H-terminated Si(110) (one H per surface Si atom), etch step Br2(g) → Br (held as an anion, near the surface but with no covalent bond to it) + Br (on a further Si and its neighbour Si), with the surface's Si-Si parted (the first reaction of Br2 near the Si-Si chain bond of (*Si)(*SiH)2SiBr), lateral cell size: 1.25 nm²
functional: r2SCAN+rVV10
scissile Br–Br bond length in the transition-state geometry: 2.59 Å